First-principles data

crystal & space group & theory & remark & mixing energy relative to GaSb and AlSb in the F-43m structure [meV per atom] \\
\hline
ordered Al0.5Ga0.5Sb & No. 115 & PBEsol & doubtful: it includes the strain energy of another functional's geometry & 3.956 \\